LDA on r2SCAN geometries predicts that the extrinsic-type stacking fault on the (111) plane of InP in #216 has a −eΔφ across the fault, going toward the cation face (φ = electrostatic potential) of 0.016 eV. LDA on r2SCAN geometries gives the intrinsic stacking fault (ISF) on (111) in BAs in #216 (ε_⊥ = +3% (tension positive), energies as enthalpies at the resulting constant normal stress) a −eΔφ across the fault, going toward the cation face (φ = electrostatic potential) of -0.038 eV. PBEsol on r2SCAN geometries predicts that the single Shockley stacking fault (3,1) on (0001) in SiC in P63mc (4H polytype, Zhdanov numbers counted towards the Si face, under 2% compressive biaxial strain in the plane) has a −eΔφ across the fault, going toward the cation face (φ = electrostatic potential) of 0.002 eV. PBEsol on r2SCAN geometries gives the (0001) I2 intrinsic stacking fault in InAs in #186 a −eΔφ across the fault, going toward the cation face (φ = electrostatic potential) of -0.015 eV. LDA on r2SCAN geometries gives the I1-type BSF on (0001) in InN in #186 (ε_⊥ = +3% (tension positive), energies as enthalpies at the resulting constant normal stress) a −eΔφ across the fault, going toward the cation face (φ = electrostatic potential) of -0.062 eV. LDA on r2SCAN geometries predicts that the coherent twin boundary on (111) in GaSb in F-43m (a rotation twin, under 3% tensile strain along the plane's normal, counting the work against that constant stress) has a −eΔφ across the fault, going toward the cation face (φ = electrostatic potential) of -0.013 eV. LDA on r2SCAN geometries predicts that the I1-type BSF on (0001) in ZnO in #186 (2% biaxial compressive strain in the plane) has a −eΔφ across the fault, going toward the cation face (φ = electrostatic potential) of -0.047 eV.